rev-vdW-DF2//r2SCAN+rVV10 run on H/Si(001)-(2×1), H-covered everywhere but the reaction site, reaction GeH3* → GeH* + H2(g) (elimination from an adsorbed fragment; the group's H leaves with one of its own H atoms) at the two atoms of one dimer (Si-GeH3 and Si-H), periodic surface cell, 2.36 nm² (remark: not checked against measurements; a higher saddle may lie on the way; the surface rearranged as it relaxed) finished: activation energy Ea = 1.54 eV, energy barrier of the reverse surface reaction, from adsorbed products = 0.37 eV
transition-state theory on rev-vdW-DF2//r2SCAN+rVV10 run on clean (0001) surface of ruthenium, bis(ethylcyclopentadienyl)ruthenium adsorbed on a full inhibitor layer of benzaldehyde (bound by benzaldehyde → C7H5O* + ½ H2; 2.5 per nm²), less one molecule per cell,, 10 Pa gas pressure, 1.57 nm² cell (remark: not checked against measurements; with estimated vibrations) finished: common logarithm of the fraction of sites occupied by the intact molecule at equilibrium at 250 °C, disregarding reactions = -5.2
ωB97M-V/C-PCM//B3LYP-D4 run on the aqueous oxidation of the Si-Si bond of SiH(SiH3)2-SiH3 (a cluster model of silicon) by HO2⁻, 3 further explicit waters, etchant at 1 mol/L, multistep oxidation (remark: this method missed its lab check; the change with temperature is unreliable) finished: per-bond log10 TST rate (rate in s⁻¹) for 1 M etchant at T = 80 °C = 6.5
scalar-relativistic ωB97M-V run on an isolated pair of neutral Ag and Ba atoms, lowest electronic state found, relative to the separate atoms (remark: not checked against measurements) finished: interaction energy at a separation of 1.4 Å = 49.33 eV, interaction energy at a separation of 1.5 Å = 32.81 eV, interaction energy at a separation of 1.6 Å = 21.92 eV, interaction energy at a separation of 1.8 Å = 9.862 eV, interaction energy at a separation of 2 Å = 4.298 eV, interaction energy at a separation of 2.2 Å = 1.562 eV
r2SCAN+rVV10 run on Pca2₁ Hf0.5Zr0.5O2 with 6.25% Gd on cation sites, compensated by vacancies on 1.56% of O sites, biaxially strained (+1%) (111) film, one Hf15Zr15Gd2O63 special quasi-random supercell, monodomain state, direction 1 the long axis and direction 3 the polar axis, with P measured from fluorite (remark: not checked against measurements) finished: elastic modulus C44 = 83 GPa, elastic modulus C55 = 74 GPa, elastic modulus C66 = 110 GPa
HSE06 on r2SCAN geometries run on amorphous InGaZnO4 of low density (4.75 g/cm³), O atom (bonded to 3 In and 1 Ga; 2.87 Å from the defect) at interstitial H (charge +1; as a hydroxyl; nearest metals Zn at 2.5 Å, In at 2.6 Å, Zn at 2.6 Å, In at 2.8 Å and In at 3.0 Å) (remark: such values missed their lab check; a learned potential made the glass; the sign means little, as η is near 1) finished: electric quadrupole coupling constant C_Q of the O-17 nucleus = 2.23 MHz
RPBE run on Si in the symmetric tilt Σ3(111)/[1-10] GB of fcc Cu, A = 0.66 nm² per solute (remark: only its sign in r2SCAN was checked against measurements) finished: ΔW_sep per solute atom (Rice-Wang), solute at the most stable site of either fracture surface, negative for embrittlement = -0.29 eV
ωB97M-V//r2SCAN+rVV10 run on HfO2(-111) (monoclinic, fluorinated surface, 18.3 F/nm²), ligand transfer F* + BCl3 → Cl* + BFCl2, which hands Cl to a top Hf atom (originally bonded to 5 F and 3 O; already with 2 Cl in place of as many F; already 2.8 Å from its original site), 1.31 nm^2 surface supercell (remark: r2SCAN+rVV10 missed its lab check on barriers; a higher saddle may lie on the way; other bonds change too; the saddle covers only part of the step; the starting surface has a lower form; the surface is metastable, as it has a lower form) finished: transition-state energy relative to the adsorbed products = 0.81 eV
DD-r2SCAN run on 4H-silicon carbide (space group P63mc, No. 186), Au(Si), at the h site of Si, total magnetic moment 2 μ_B for q = -1 and 1 μ_B for q = -2 finished: total mass-weighted distortion ΔQ (-1/-2) = 1.18 amu^½ Å, max. atomic displacement, -1/-2 = 0.07 Å
ωB97M-V/SMD//B3LYP-D4 with no outer waters run on aqueous-phase C2H4O2S, singlet, protonated at carboxyl O and thiol S; ligand, in any protonation state: thioglycolate finished: IAO charge on the most negative donor atom = -0.59 e, intrinsic atomic orbital (IAO) charge of the most positive hydrogen = 0.431 e
r2SCAN-D4//PBE0-D3(BJ) run on the gas-phase reaction CoI2 + H2 → CoHI + HI (remark: not checked against measurements; spin-orbit coupling is treated only roughly) finished: heat of reaction at 298 K (ΔH, negative if exothermic) = 183.9 kJ mol⁻¹
transition-state theory on r2SCAN+rVV10 run on hydroxylated m-ZrO2(-111), bridging OH coverage 4.5 nm⁻², reaction O-[C5H13O2Si]* + MoO2Cl2 → O-MoOCl2(O[C5H13O2Si])* at a full inhibitor layer of trimethoxy(propyl)silane (bound by Si(nPr)(OMe)3 + H* → SiC5H13O2* + CH4O; 2.3 per nm²), 10 Pa gas pressure, 1.33 nm² cell (remark: not checked against measurements; from a constrained structure, not a true saddle; the true top may be higher; with estimated vibrations) finished: log10(ν / s⁻¹) of the reaction out of the adsorbed state at 400 °C = 11.0, lg(k/s⁻¹) for the reaction starting from the adsorbed state, 400 °C = 5.3
r2SCAN+rVV10 run on M-phase (P21/c) Hf0.5Zr0.5O2 (100) film with 7 layers of metal ions and vacuum on both sides, plane-by-plane Hf/Zr ordering, uncovered surfaces (remark: not checked against measurements; the k-mesh can miss a band edge) finished: EA (bulk band edge, higher-vacuum-level surface) = 3.56 eV, bulk-referenced electron affinity (lower-vacuum-level side) = 3.33 eV
DFT-PBEsol run on monoclinic (P21/c) ZrO2 with Y on 12.5% of the cation sites and F on 6.25% of the anion sites, stress-free, one quasi-random Zr28Y4O60F4 cell finished: orientationally averaged static dielectric constant, clamped cell = 19.4, smallest principal static relative permittivity, strain-clamped = 16.7, second-largest principal static permittivity at constant strain = 20.4, highest principal component of the static clamped-strain permittivity = 21.3
r2SCAN+rVV10 run on MoS2 monolayer with O on 2.9 S sites per nm², reaction S(surface) + H2O(g) → O(surface) + H2S(g), 1.40 nm^2 surface supercell (remark: not checked against measurements) finished: avg. reaction energy, zero to current coverage = 1.16 eV, incremental reaction energy, averaged from 0.7 per nm² up to this coverage = 1.18 eV
HSE06 on r2SCAN+rVV10 geometries run on polar orthorhombic (Pca2_1) HfO2, La on 3.12% of cation sites, Sc on 3.12% of cation sites, compensating O vacancies on 1.56% of O sites, zero stress, one Hf30LaScO63 special quasirandom structure (SQS) (remark: not checked against measurements) finished: calculated bandgap (counting any defect levels) = 5.03 eV